Computed values

| formula | symmetry | case | method | remark | result |
|---|---|---|---|---|---|
| InGa2Al4P7 | Imm2 | - | MS-B86bl | doubtful: it includes the strain energy of another functional's geometry | formation energy -0.52 eV/atom |
| ordered In0.5Ga0.5Bi | I-42d | - | PBEsol | - | formation energy 0.04 eV/atom |
| MgGa2SiN4 | I-42m | - | PBEsol | - | elastic constant C13 153.2 GPa; elastic constant C33 234.5 GPa; elastic constant C44 158.7 GPa; Poisson's ratio (Hill average) 0.266; longitudinal speed of sound in a polycrystal 8.318 km/s; transverse speed of sound in a polycrystal 4.695 km/s |
| Y3TaO7 | Cmcm | +4.5% shear strain between [001] and [100] | GW (G0W0@r2SCAN) | - | calculated band gap 5.43 eV |
| MgSnAs2O8 | C2/m | on the lattice of MgSnP2O8 | HSE06+BSE | - | refractive index at 589 nm with excitons 1.867 |
| Hf2RuAl3 | P6_3/mmc | +1.2% uniaxial strain along [11-20] | PBEsol | - | density of states within about 0.4 eV of the Fermi level 0.761 states/eV per atom; energy relative to the unstrained cell 1.426 meV/atom; uniaxial stress, positive in tension 2.353 GPa |
| CdAsP | C2 | at 0.5 GPa | r2SCAN | - | density of states within about 0.2 eV of the Fermi level 0.288 states/eV per atom |
| MoRe2B4 | Immm | on the lattice of MoMn2B4 | r2SCAN | - | mean distance to the nearest neighbour 1.939 Å; mean distance from the Re site to its 7 nearest neighbours 2.212 Å |
| GaSb2Se | R3m | - | PBEsol | - | density of states within about 0.2 eV of the Fermi level 0.430 states/eV per atom; mean Fermi velocity 6.407 10⁵ m/s; energy relative to the C2/m structure 8.70 meV/atom |
| Sr2IrInO6 | C2/m | +0.75% biaxial strain in the (001) plane | PBEsol | - | magnetic moment 0.20 μB/atom |
| MoW6 | C2/m | at 3 GPa | optB88-vdW | - | density of states within about 0.2 eV of the Fermi level 0.507 states/eV per atom |
| MoFe2B4 | Immm | +2% biaxial strain in the (001) plane | r2SCAN | - | density of states within about 0.2 eV of the Fermi level 0.444 states/eV per atom; spin polarisation near the Fermi level -20.81 %; largest spin moment on one atom 1.576 μB; energy relative to the unstrained cell 11.41 meV/atom; mean in-plane stress, positive in tension 10.92 GPa |